Calculated properties

## NbTa$_4$Ti$_3$C$_4$ (P3m1)
optB86b-vdW results
remark: doubtful: it includes the strain energy of another functional's geometry
E$_{form}$: -0.65 eV atom⁻¹

## VTc (Pm-3m), (110) surface, 4.2 Å film
r2SCAN+SOC results
surface formation energy: 3.06 J m⁻²

## Al$_3$GaBAs$_5$(010) (Imm2), slab thickness = 7.7 Å
HSE06 results
VBM depth below vacuum: 5.40 eV

## Ru$_2$CrV (P4/mmm)
r2SCAN-L results
net magnetization: 0.71 μB per atom

## CaHf2Ir2 (I4/mmm), (100) surface, 6.6 Å film
PBEsol results
average DOS within approximately ±0.2 eV of the Fermi level: 0.815 states/eV per atom

## Hf5Se4 (I4/m), I substituting for Se, 1 in 12
PBEsol results
average DOS within approximately ±0.4 eV of the Fermi level: 0.465 states/eV per atom

## Sr$_4$PSbICl (P2/m)
PET-MAD-S 1.6 (machine-learned potential) results
Debye temperature from elastic wave velocities: 204.8 K

## CuAuYSi$_2$, (100) slab, ≈10-Å-thick layer
vdW-DF3-opt2 results
average DOS within approximately ±0.2 eV of the Fermi level: 0.410 states/eV per atom

## BiScSe (P4/nmm)
PET-OMAD-S (machine-learned potential) results
B$_0$: 56 GPa

## CuClI(010) (P$\bar{1}$), slab thickness = 11.7 Å
HSEsol results
remark: doubtful: the run may have ended in a false, metastable or unconverged electronic or spin state
average DOS within approximately ±0.2 eV of the Fermi level: 0.604 states/eV per atom

## ordered Hf$_{0.8}$Zr$_{0.2}$S$_{1.8}$Se$_{0.2}$ (P3m1)
HSE06+D3 results
computed width of the largest electronic gap close to E$_F$: 1.154 eV
computed electronic gap between occupied and empty levels: 1.154 eV

## Pu4Bi3Sb (Pm-3m)
HSE06 results
net magnetization: 2.53 μB per atom

## Cu$_2$Hf (P6/mmm), Ag-on-Cu substitution, 1 out of 24
r2SCAN results
average DOS within approximately ±0.4 eV of the Fermi level: 0.515 states/eV per atom

## Nb$_2$Ba$_2$O$_7$(110) (C2/m), slab thickness = 6.2 Å
PBEsol results
EA: 2.08 eV

## AlCoMn$_2$(110) (P4mm), slab thickness = 4.0 Å
PBEsol results
remark: doubtful
WF: 4.79 eV

## Zn$_5$Au(10$\bar{1}$0) (P$\bar{6}$2m), slab thickness = 4.1 Å
vdW-DF2 results
WF: 4.49 eV

## Gd2Te3 (Pnma), (001) surface, 11.6 Å film
HISS results
VBM depth below vacuum: 5.01 eV

## BiYO$_2$I$_2$ (P4mm)
MACE-MPA-0+D3(BJ) (machine-learned potential) results
second-order elastic constant C$_{44}$: 14.11 GPa
polycrystalline Poisson's ratio ν (Hill average): 0.231

## PtSbAs(001) (P2$_1$/c), slab thickness = 9.4 Å
r2SCAN results
average DOS within approximately ±0.2 eV of the Fermi level: 0.339 states/eV per atom

## RuKO$_4$ (I4$_1$/a), Sr-on-K substitution, 1 out of 4
HSE06 results
remark: doubtful: it includes the strain energy of another functional's geometry
ΔE$_{sub}$: -2.83 eV

## AgAuZrHf(110) (P4mm), slab thickness = 9.8 Å
r2SCAN+SOC results
average DOS within approximately ±0.2 eV of the Fermi level: 0.659 states/eV per atom

## AlInS$_3$ (C2/m), isolated sheet, 2-layer
HISS+SOC results
computed minimum direct band gap: 3.225 eV

## Ruddlesden-Popper Ba2ZrO4 (I4/mmm), Zn substituting for Zr, 1 in 5
r2SCAN results
ΔE$_{sub}$: 10.06 eV

## In$_3$Ir$_2$Ti$_3$ (P$\bar{6}$2m)
HSE06 results
average DOS within approximately ±0.2 eV of the Fermi level: 0.179 states/eV per atom